An O atom (neighbours Ga at 1.82 Å (which has 4 O), Ga at 1.85 Å (4 O), Zn at 1.94 Å (4 O)) in underdense amorphous InGaZnO4 of density 5.24 g/cm³ (no defects, quench #7, broadening = 1 eV, energy calibrated to expt. ZnO peak) was studied in LAK with a full core hole on r2SCAN geometries (remark: such values missed their lab check; a learned potential made the glass), where its onset energy of the oxygen K-edge NEXAFS spectrum at the 0.25 Mb level equals 532.65 eV, its centre of gravity of the oxygen K-edge X-ray absorption spectrum over 528–548 eV equals 538.59 eV, its location of the 1st of 2 maxima in the O K-edge absorption cross-section equals 535.9 eV and its O K-edge XAS peak position (peak 2 of 2) equals 538.1 eV.
Within r2SCAN with half a core hole, an O atom (neighbours Ga at 1.94 Å (which has 5 O), Ga at 1.95 Å (5 O), In at 2.19 Å (6 O), In at 2.41 Å (5 O)) in amorphous oxide of In and Ga in the atomic ratio 1:5 (no defects, quench #1, broadening = 1 eV, energy calibrated to expt. ZnO peak) (remark: such values missed their lab check; a learned potential made the glass) is found to have an onset energy of the oxygen K-edge NEXAFS spectrum at the 0.25 Mb level of 532.02 eV, a centre of gravity of the oxygen K-edge X-ray absorption spectrum over 528–548 eV of 539.01 eV, a location of the 1st of 2 maxima in the O K-edge absorption cross-section of 534.4 eV and an O K-edge XAS peak position (peak 2 of 2) of 541.6 eV.
Within LAK with a full core hole on r2SCAN geometries, an O atom (neighbours Ga at 2.01 Å (which has 5 O), In at 2.04 Å (5 O), Ga at 2.08 Å (5 O), Ga at 2.18 Å (5 O)) in amorphous multicomponent oxide with In, Ga and Zn cations in a mole ratio of 2:3:1 (no defects, quench #1, broadening = 1 eV, energy calibrated to expt. ZnO peak) (remark: such values missed their lab check; a learned potential made the glass) is found to have an onset energy of the oxygen K-edge NEXAFS spectrum at the 0.25 Mb level of 531.98 eV, a centre of gravity of the oxygen K-edge X-ray absorption spectrum over 528–548 eV of 538.66 eV, a location of the 1st of 4 maxima in the O K-edge absorption cross-section of 534.1 eV, an O K-edge XAS peak position (peak 2 of 4) of 536.7 eV, an O K-edge XANES peak position (peak 3 of 4) of 538.7 eV and an energy of the 4th of 4 peaks in the oxygen K-edge X-ray absorption spectrum of 542.8 eV.
An O atom (neighbours Zn at 1.92 Å (which has 4 O), In at 2.09 Å (6 O), In at 2.13 Å (5 O)) in amorphous In-Zn oxide (In:Zn = 1:1) (defect-free, quenched sample 7, 1 eV broadening, energy scale calibrated to ZnO's measured peak) was studied in LAK with a full core hole on r2SCAN geometries (remark: such values missed their lab check; a learned potential made the glass), where its onset energy of the oxygen K-edge NEXAFS spectrum at the 0.25 Mb level equals 531.20 eV, its centre of gravity of the oxygen K-edge X-ray absorption spectrum over 528–548 eV equals 538.40 eV, its location of the 1st of 3 maxima in the O K-edge absorption cross-section equals 533.1 eV, its O K-edge XAS peak position (peak 2 of 3) equals 536.2 eV and its O K-edge XANES peak position (peak 3 of 3) equals 543.4 eV.